Crystal  Space group  Case  Method  CBM depth below vacuum [eV]
Cs2CaI4  I4/mmm  (1 0 0) facet, d_slab = 15.1 Å  HSE  1.57